Computed values

* Hf<sub>2</sub>Zr<sub>3</sub>NiBi<sub>3</sub> (space group #193): r2SCAN enthalpy of formation -0.40 eV atom⁻¹
* Ni<sub>3</sub>InGaS<sub>2</sub> (space group #166): r2SCAN enthalpy of formation -0.44 eV atom⁻¹